According to DFT-r2SCAN, a neutral Sr vacancy in SrCeO3 (Pnma) (Sr-rich) has a defect formation energy of 8.40 eV.

At the DFT-HSE06 level, InTe2 (Pnnm, no. 58) shows a theoretical direct gap Eg^dir of 0.24 eV.